Simulation summary

In4As3N (space group Pm-3m) by DFT-PBEsol => DOS within ~0.4 eV of E_F 0.499 states/eV per atom, highest phonon frequency at q = 0 for the cell used in the calculation 209.3 1/cm
orthorhombic NaBO₂ (space group Cmc2₁), under uniaxial strain of -1.5% in the [010] direction by DD-RSH-CAM => calculated smallest valence-to-conduction band gap at the same k-point 9.349 eV
tetragonal Mg₃ZnO₄ (space group P4/mmm), under uniaxial strain of -4.5% in the [100] direction by DFT-HSE06 => calculated smallest valence-to-conduction band gap at the same k-point 5.314 eV
triclinic CdAl₂Se₃Te (space group P1) by DFT-PBEsol => CBM effective mass 0.18 mₑ
tetragonal Mg₂La₂Pd (space group I4/mmm) by PET-OMAD-S (machine-learned potential) => bulk modulus K 44 GPa
trigonal Mo₂N (space group P3̄1m), lattice fixed to that of Nb₂N by LAK => DOS within ~0.2 eV of E_F 0.712 states/eV per atom
WRu2Ni (space group I4/mmm), on the lattice of WCo2Ni by HISS => net magnetization 0.4 μB/atom
hexagonal Hf₄ZnC₂P (space group P6̄m2) by MACE-MPA-0 (machine-learned potential) => bulk modulus K 126 GPa
orthorhombic NbSi₂ (space group Cmcm) by DFT-r2SCAN => density 5.495 g/cc, mean nearest-neighbour (NN) spacing 2.516 Å, a-axis lattice constant 3.542 Å, unit-cell edge length b 14.26 Å, length of lattice vector c 3.568 Å, Nb-site bond length averaged over the 10 nearest neighbours 2.712 Å; vs expt.: NbSi2 (P6222): density = 5.7 g/cm³ (X-ray)
trigonal SrAlGaGe₂O₈ (space group P3) by DFT-PBEsol (remark: doubtful: the cell and its end members may not have kept one structure) => formation energy referenced to the P3̄ phases of SrAl₂Ge₂O₈ and SrGa₂Ge₂O₈ 1.313 meV/atom
orthorhombic Ba₂Zn₄Al₂SiGe (space group Amm2) by DFT-PBEsol => polycrystalline P-wave velocity 4.516 km s⁻¹, transverse elastic wave velocity in the polycrystal 2.668 km s⁻¹, θ_D from the mean sound velocity 319.1 K
YPdAgGe2 (space group I-4m2) by DFT-PBEsol => DOS within ~0.2 eV of E_F 0.325 states/eV per atom, Voigt–Reuss–Hill shear modulus 43.58 GPa, VRH Young's modulus 116.1 GPa, elastic stiffness constant C11 157.7 GPa, elastic stiffness constant C12 78.24 GPa, elastic stiffness constant C13 96.96 GPa
tetragonal BaWS₄ (space group I4₁/a) by SevenNet-0+D3(BJ) (machine-learned potential) => formation energy from the elements -1.2 eV/atom
Co3Al2Ge2 (space group Immm) by DFT-r2SCAN => a-axis lattice constant 3.862 Å, unit-cell edge length b 3.992 Å, length of lattice vector c 11.51 Å, density 7.037 g/cc, mean nearest-neighbour (NN) spacing 2.378 Å, distance from aluminum to the closest atom in its first coordination shell 2.408 Å
orthorhombic CoGe₄ (space group Ccce) by DFT-r2SCAN (remark: doubtful) => calculated band gap 0.0 eV
tetragonal Cu₄As (space group I4/m) by DFT-r2SCAN => DOS within ~0.2 eV of E_F 0.288 states/eV per atom
orthorhombic SbNO (space group I2₁2₁2₁) by PET-OMAD-S (machine-learned potential) (remark: without LO-TO splitting) => highest-frequency Γ mode without LO–TO splitting 817 1/cm
trigonal Hf₃PtSe₈ (space group P3̄m1) by HSE06+D3(BJ) => calculated smallest valence-to-conduction band gap at the same k-point 1.508 eV
MgHg5S2Te4 (space group P3m1), at 6 GPa by DFT-r2SCAN => cell volume per atom 29 Å^3/atom
Ba2N2F (space group C2/c), -1% biaxial strain in the (001) plane by r²SCAN+SOC => DOS within ~0.2 eV of E_F 0.362 states/eV per atom
cubic ScAgCuIn (space group F4̄3m) by DFT-HSE06 => bulk modulus K 94 GPa
tetragonal K₂HfCl₄Br₂ (space group I4/m) by DFT-PBEsol => calculated smallest valence-to-conduction band gap at the same k-point 3.730 eV
trigonal MgCdSSe (space group P3m1) by GW (G₀W₀@r²SCAN) => calculated smallest valence-to-conduction band gap at the same k-point 2.532 eV
Be3Cd2Zn2Se7 (space group R3m) by DFT-r2SCAN => frequency of the lowest Γ-point optical mode (negative values denote imaginary frequencies) 26.18 1/cm, mean phonon thermal conductivity κ_ph at a temperature of 300 K 6.929 W/m-K, lattice contribution to the thermal conductivity normal to the c axis at 300 K 8.049 W/m-K, κ_L,c(300 K) 4.689 W/m-K, Tr(κ_L)/3 at 300 K with zero isotopic mass variance 7.266 W/m-K
Sr3CaLi2 (space group P4/mmm), on the lattice of Sr3CaZn2 by DFT-HSE06 => DOS within ~0.2 eV of E_F 0.864 states/eV per atom
tetragonal Na₂AsH (space group I4mm) by DFT (LDA) => CBM effective mass 0.14 mₑ
cubic Y₆InSnC₂ (space group Fm3̄m) by DFT-r2SCAN => cell volume per atom 24 Å^3/atom
trigonal SnCd₂Zn₃Te₆ (space group P3m1) by DFT (LDA) => CBM effective mass 0.89 mₑ
rhombohedral Na₂TaBiO₆ (space group R3), ε_biax = -1.6% in the (101̄0) plane by DFT-PBEsol => frequency of the lowest Γ-point optical mode (negative values denote imaginary frequencies) 33.72 1/cm, one-third of the trace of the high-frequency dielectric tensor 5.786, directionally averaged long-wavelength refractive index 2.405
tetragonal CuTl₃Sb₂Te₂ (space group P4̄m2) by rev-vdW-DF2 => DOS within ~0.2 eV of E_F 0.202 states/eV per atom
orthorhombic PtAgC₄N₄ (space group Cmcm) by r²SCAN+D3(BJ) => cell volume per atom 18 Å^3/atom
Cs2BaCl2Br2 (space group I4/mmm) by SevenNet-0 (machine-learned potential) => formation energy from the elements -2.2 eV/atom